Al$_{2}$BaO$_{4}$ [C2, no. 5], -3.6% uniaxial strain along [001], other dimensions held; PBEsol (remark: doubtful); shortest distance from Ba to its first shell of neighbours 2.657 Å